Crystal	Symmetry	Case	Functional	Remark	Result
Sn3As2Se6	P-3, #147	neutral As-on-Sn antisite (8-fold site), pure-element reservoirs, 33-atom supercell	MS0	doubtful: it includes the strain energy of another functional's geometry	ΔEf 1.86 eV
Zr2Pd3Te10	P-1	neutral Te vacancy (site 5 of 5), 30-atom cell, from the pure elements	r2SCAN-L	doubtful: it includes the strain energy of another functional's geometry	ΔEf 1.16 eV
BaV2F6	P-31m, #162	neutral F vacancy, 27-atom supercell	GGA-PBEsol	not the ground state	total spin magnetic moment of the cell 19 μB; largest single-site spin moment (m_max) 2.412 μB
Mn3ReO6 (010) surface	P2_1/c, #14	thickness t = 5.2 Å	r²SCAN	not the ground state	magnetization M 1.40 μB per atom
Na2CoSnO4	P2/m, #10	Sn-site Pb, site fraction 1/4	r²SCAN	-	ΔE_sub 2.63 eV
MgCu2In2S5	Cm, #8	-	r²SCAN	-	minimum interatomic distance 2.298 Å
half-Heusler YbPdBi	-	-	HSE	-	density of states N(E) averaged over approximately EF ± 0.4 eV 0.984 states/eV per atom
Hf2ZrRh	P4/mmm, #123	neutral Hf-on-Rh antisite, pure-element reservoirs, 32-atom supercell	r²SCAN	-	ΔEf 3.08 eV
Ba4CaTe5 (11-20) surface	R-3m, #166	thickness t = 7.2 Å	GGA-PBEsol	-	computed band gap 0.95 eV
Ti2Pt2In (100) surface	P4/mbm, #127	thickness t = 7.4 Å	PET-MAD-S 1.6 (machine-learned potential)	-	specific surface energy 1.92 J/m²
Ba8Bi5Se	I-4, #82	neutral Bi vacancy (site 1 of 2), pure-element reservoirs, 28-atom supercell	HSE	doubtful: it includes the strain energy of another functional's geometry	ΔEf 1.03 eV
ScRhPt2	P4/mmm, #123	neutral Sc vacancy, 32-atom supercell	SOGGA11	-	density of states N(E) averaged over approximately EF ± 0.4 eV 0.903 states/eV per atom